Calculated properties

| Crystal | Space group | System | Method | ωE (stiffest axis, all other atoms clamped) [cm^-1] | Einstein wavenumber along the intermediate principal axis (all other atoms fixed) [cm^-1] | Einstein wavenumber along the softest principal axis (all other atoms fixed) [cm^-1] |
|---|---|---|---|---|---|---|
| 4H-SiC | - | N incorporated on the C sublattice adjacent to a vacant Si site, 4H polytype, charge -1, Cs symmetry, atom: the defect's N, with 3 Si as neighbours | r2SCAN meta-GGA | 766 | 763 | 452 |
| beta-Ga2O3 | C2/m | C on O's site next to interstitial Ga, charge +1, at a 3-fold site of O and a 4-fold site of Ga, C1 but nearly Cs symmetry, atom: the defect's C, with 4 Ga as neighbours | r2SCAN meta-GGA | 892 | 724 | 703 |